First-principles data

DFT-r2SCAN predicts that N on O's site in amorphous InGaZnO4 (at an O site originally bonded to Ga at 1.90 Å, Zn at 2.13 Å, In at 2.18 Å, In at 2.25 Å) (remark: a learned potential made the glass; not checked against measurements, and a related check on crystals missed; a single hole may be bound too weakly; one site in one model) has a U_eff of 0.16 eV. DFT-HSE06 gives a peroxide center from intrinsic hole trapping (q = +2) in amorphous indium-gallium-zinc oxide with a metal atom ratio of 1:1:2 (within a few Å of a VBM O site, initial bonds: O–Zn 1.83 Å, O–Zn 1.91 Å, O–Zn 1.92 Å) (remark: a learned potential made the glass; not checked against measurements, and a related check on crystals missed; a single hole may be bound too weakly; one site in one model) a U_eff of 0.08 eV. DFT-r2SCAN predicts that a near-interface Si vacancy at SiO2 on Si(001) (model 3) (3.3 Å into the Si from interface 2, Si coordination 4) (remark: one site in one model; the defect moves or rebonds away from this site; a nearby site is lower; a lower state of another sort isn't counted; includes a wider rearrangement of the stack; the same calculation in HSE06 missed its lab check) has a disproportionation energy U_eff for 2 D^q → D^(q+1) + D^(q−1), q = 0 of 0.97 eV. HSE06 (relaxed in HSE06) predicts that O interstitial in amorphous In-Zn-O (In:Zn = 1:5) (at a site where it relaxes in charge state 0 to a peroxide ion, with O–Zn bonds of 1.99, 2.01 and 2.30 Å on one O and 1.96 and 2.05 Å on the other) (remark: a learned potential made the glass; not checked against measurements, and a related check on crystals missed; one site in one model) has a U_eff of -0.84 eV. DFT-HSE06 predicts that the Si-for-C substitution in the near-interface region of the SiO2/4H-SiC(1-100) stack (0.2 Å deep in the a-SiO2 layer measured from interface 1, bonded to 1 O and 3 Si) (remark: one site in one model; this method missed its lab check) has a disproportionation energy U_eff for 2 D^q → D^(q+1) + D^(q−1), q = 0 of 3.13 eV and a disproportionation energy U_eff for 2 D^q → D^(q+1) + D^(q−1), q = -1 of 0.36 eV. DD-PBE0 predicts that N on O's site in amorphous Ga-Zn oxide (Ga:Zn = 5:1) (at an O site originally bonded to Ga at 1.86 Å, Ga at 1.89 Å, Ga at 1.98 Å) (remark: a learned potential made the glass; not checked against measurements, and a related check on crystals missed; a single hole may be bound too weakly; one site in one model; may include the glass's own relaxation) has a U_eff of 0.45 eV. HSE06+D3(BJ) gives an interstitial H defect in the near-interface region of an amorphous HfO2/monolayer WS2 stack (0.4 Å into the monolayer WS2 from interface 2, bonded to 1 O at charge +1, bonded to 1 Hf at charge -1) (remark: one site in one model; this method missed its lab check) a disproportionation energy U_eff for 2 D^q → D^(q+1) + D^(q−1), q = 0 of -3.35 eV. DD-PBE0 predicts that the N dopant at the O site of amorphous Ga-Zn-O with cation ratio Ga:Zn = 2:1 (O site, originally CN = 3 with r(O–Ga) = 1.82, 1.84 Å and r(O–Zn) = 1.95 Å) (remark: a learned potential made the glass; not checked against measurements, and a related check on crystals missed; a single hole may be bound too weakly; one site in one model) has a U_eff of 0.57 eV. HISS predicts that an N vacancy near the interface of Si3N4 deposited on the polar faces of GaN (3.4 Å deep in a-Si3N4 on Ga-face GaN (0001), interface 1, 3 Si neighbours) (remark: one site in one model; the same calculation in HSE06 missed its lab check) has a disproportionation energy U_eff for 2 D^q → D^(q+1) + D^(q−1), q = 0 of 0.45 eV. DFT-r2SCAN predicts that N-vacancy defect near the interface between Al2O3 and GaN(0001) (d = 3.5 Å from interface 2 into GaN, (000-1) N-face of GaN abutting Al2O3, NN: 4 Ga) (remark: one site in one model; the same calculation in HSE06 missed its lab check) has a disproportionation energy U_eff for 2 D^q → D^(q+1) + D^(q−1), q = +1 of 2.36 eV and a disproportionation energy U_eff for 2 D^q → D^(q+1) + D^(q−1), q = 0 of 0.07 eV. DFT-HSE06 gives an As dangling bond with one As, one Ga and one In back-bond near the Al2O3/As-terminated In0.5Ga0.5As(001) interface (0.9 Å beneath the top (001) surface of In0.5Ga0.5As, As-terminated, in contact with Al2O3, interface 1) (remark: one site in one model; the carrier is trapped on other atoms nearby; this method failed its lab check on Si and SiC) a disproportionation energy U_eff for 2 D^q → D^(q+1) + D^(q−1), q = 0 of 0.48 eV. HISS gives a peroxide center from intrinsic hole trapping (q = +2) in amorphous indium-gallium-zinc oxide with a metal atom ratio of 5:1:3 (within a few Å of an O site at EV, initially d(O–Zn) = 2.00 Å and d(O–In) = 2.09, 2.14 Å) (remark: a learned potential made the glass; not checked against measurements, and a related check on crystals missed; a single hole may be bound too weakly; one site in one model) a U_eff of -0.68 eV. DFT-HSE06 predicts that near-interface oxygen vacancy in a-Al2O3/a-InGa3Zn2O8 (a-InGa3Zn2O8 side, 0.3 Å from interface 1, local coordination 1 Al + 1 Ga + 1 Zn) (remark: one site in one model; includes a wider rearrangement of the stack; not converged with the cell's size; a lower structure may be missing; this method missed its lab check) has a disproportionation energy U_eff for 2 D^q → D^(q+1) + D^(q−1), q = +1 of -1.56 eV. HSE06 (relaxed in HSE06) predicts that a peroxide center from intrinsic hole trapping (q = +2) in amorphous indium-gallium-zinc oxide with a metal atom ratio of 5:1:6 (on atoms up to a few Å from an O site at the VB top, whose original bonds to Zn measured 1.89, 1.93, 1.95 and 2.04 Å) (remark: a learned potential made the glass; not checked against measurements, and a related check on crystals missed; one site in one model) has a U_eff of -0.96 eV. DD-PBE0 gives an interstitial O2 molecule in a-InGaZnO of composition In:Ga:Zn = 2:1:2 (void-adjacent site, q = 0 geometry: triplet O2, d(O–Zn) = 2.36 Å, no metal bond on the second O) (remark: a learned potential made the glass; not checked against measurements, and a related check on crystals missed; one site in one model) a U_eff of 0.18 eV. HSE06 (relaxed in HSE06) gives (O2)_i in a-GaZnO (Ga:Zn = 1:5) (site bordering a void, geometry at charge 0: spin-triplet O2, one O without metal bonds, the other with d(O–Zn) = 2.47 Å) (remark: a learned potential made the glass; not checked against measurements, and a related check on crystals missed; one site in one model; includes a lasting rearrangement of the glass) a U_eff of -0.17 eV.